alpha-BeBr₂, neutral V_Br defect, 30-atom simulation cell by r2SCAN -> net spin moment of the cell 1 μB, largest spin moment on one atom 0.143 μB
fergusonite YNbO₄, Zr_Nb defect, 1 out of 4 by r2SCAN -> net spin moment of the cell 1 μB, largest spin moment on one atom 0.226 μB
2H-WSe₂ in No. 194, Ta_W defect, 25% Ta doping, +0.8% biaxial strain in the (0001) plane by MS2 (remark: doubtful) -> net spin moment of the cell 0.208 μB, largest spin moment on one atom 0.104 μB
Rb₄AgFeF₈ in No. 12, neutral Ag_Rb defect (site 2 of 2), 28-atom simulation cell by r2SCAN (remark: not the ground state; doubtful: the moment doesn't fit the electron count, so bands are partly filled on this k-mesh) -> net spin moment of the cell 9.809 μB, largest spin moment on one atom 3.935 μB
SnSiC2 in P3m1, Ta substituting for Sn (site 2 of 3), 1 in 9 by PBE (remark: doubtful) -> net spin moment of the cell 0.250 μB, largest spin moment on one atom 0.118 μB
rutile-type ZrO₂, N_O defect, 1 out of 16 by PBEsol -> net spin moment of the cell 0.999 μB
GaAlSb₂ in No. 156, neutral Sb_Ga defect (site 3 of 3), 36-atom simulation cell by PBEsol (remark: doubtful) -> net spin moment of the cell 0.216 μB, largest spin moment on one atom 0.018 μB
ReO3-type AlF₃, neutral V_Al defect, 32-atom simulation cell by r2SCAN -> net spin moment of the cell 3 μB, largest spin moment on one atom 0.411 μB
Al₃BN₄ in No. 111, Be_Al defect (site 2 of 2), doped at 1 in 12, biaxially strained by +2.4% in the (001) plane by PBEsol (remark: doubtful) -> net spin moment of the cell 0.474 μB, largest spin moment on one atom 0.052 μB
Ga₃As₂Sb in No. 44, Fe_Ga defect (next to 2 As and 2 Sb), 16.7% Fe doping by vdW-DF-cx (remark: doubtful: the moment doesn't fit the electron count, so bands are partly filled on this k-mesh) -> net spin moment of the cell 2.872 μB, largest spin moment on one atom 2.623 μB
TiSiO4 in C2, N substituting for O (site 5 of 5), 12.5% N by PBEsol -> net spin moment of the cell 1 μB, largest spin moment on one atom 0.486 μB
Al₆PAs₂Sb₃ in No. 156, Si_Sb defect (site 3 of 3), 1 out of 12 by r2SCAN+D4 (remark: doubtful: the moment doesn't fit the electron count, so bands are partly filled on this k-mesh) -> net spin moment of the cell 0.556 μB, largest spin moment on one atom 0.036 μB
Sc₃PO₇ in No. 160, F_O defect (4-fold site), 14.3% F doping by MS2 -> net spin moment of the cell 1 μB, largest spin moment on one atom 0.241 μB
BaSrTiZrO₆ in No. 216, N_O defect, 16.7% N doping by LAK -> net spin moment of the cell 1 μB, largest spin moment on one atom 0.569 μB
Ge in No. 164, neutral V_Ge defect, 36-atom simulation cell by PBEsol -> net spin moment of the cell 0.000 μB, largest spin moment on one atom 0.000 μB
β-Si3N4 in P63/m, C substituting for N (site 1 of 2), 1 in 16 by r2SCAN -> net spin moment of the cell 1 μB, largest spin moment on one atom 0.391 μB
SiGe in No. 160, neutral V_Ge defect (next to 1 Ge and 3 Si), 32-atom simulation cell by PBE (remark: doubtful) -> net spin moment of the cell 0.400 μB, largest spin moment on one atom 0.025 μB
MgHgSe₂ in No. 156, Sb_Se defect (next to 1 Hg and 3 Mg), 5.56% Sb doping by PBEsol (remark: doubtful: the moment doesn't fit the electron count, so bands are partly filled on this k-mesh) -> net spin moment of the cell 0.571 μB, largest spin moment on one atom 0.120 μB
Cs2SiAs2 in Ibam, Sn substituting for As, 25% Sn by PBE+D3(BJ) -> net spin moment of the cell 0.969 μB, largest spin moment on one atom 0.663 μB
W₂SSe₃ in No. 164, P_S defect, 16.7% P doping by optB88-vdW (remark: doubtful) -> net spin moment of the cell 0.122 μB, largest spin moment on one atom 0.019 μB
Na₃Cl₂I in No. 164, S_I defect, 1 out of 4 by PBE (remark: doubtful) -> net spin moment of the cell 0.999 μB
Ga₂AlP₃ in No. 156, neutral V_Al defect (site 1 of 2), 36-atom simulation cell by rSCAN -> net spin moment of the cell 1.016 μB, largest spin moment on one atom 0.212 μB
Ge₃Si₃N₈ in No. 5, Sb_Ge defect (site 1 of 2), 1 out of 6 by SCAN -> net spin moment of the cell 1 μB, largest spin moment on one atom 0.208 μB
Ga₄TeSe₃ in No. 156, Si_Ga defect (site 4 of 4), 25% Si doping by LDA (remark: doubtful) -> net spin moment of the cell 0.000 μB, largest spin moment on one atom 0.000 μB
cubic K₃Sb, neutral V_Sb defect, 32-atom simulation cell by PBEsol -> net spin moment of the cell 0.997 μB, largest spin moment on one atom 0.007 μB
CdZnAsCl in No. 160, neutral V_Zn defect, 28-atom simulation cell by PBEsol (remark: doubtful) -> net spin moment of the cell 0.113 μB, largest spin moment on one atom 0.012 μB
Sn₄S₇Te in No. 160, Bi_Sn defect (next to 6 S), 1 out of 8 by PBEsol (remark: doubtful: the moment doesn't fit the electron count, so bands are partly filled on this k-mesh) -> net spin moment of the cell 0.511 μB, largest spin moment on one atom 0.088 μB
Bi₃InS₃Se₃ in No. 8, P_Se defect (next to 6 Bi), 1 out of 9 by LDA (remark: doubtful) -> net spin moment of the cell 0.486 μB, largest spin moment on one atom 0.040 μB
ilmenite-type LiAsO₃, Sn_As defect, 25% Sn doping by PBE -> net spin moment of the cell 0.999 μB, largest spin moment on one atom 0.154 μB
LuYO₂F₂ in No. 160, Se_F defect (next to 3 F, 1 Lu, 3 O and 3 Y), 1 out of 8 by PBEsol -> net spin moment of the cell 1 μB, largest spin moment on one atom 0.555 μB
orthorhombic FeS₂, Co_Fe defect, 1 out of 8 by LDA (remark: doubtful) -> net spin moment of the cell 0.183 μB, largest spin moment on one atom 0.085 μB
Hf₂SnS₆ in No. 164, neutral Sn_S defect (site 3 of 3), 36-atom simulation cell by r2SCAN+D3(BJ) -> net spin moment of the cell 1.997 μB, largest spin moment on one atom 0.536 μB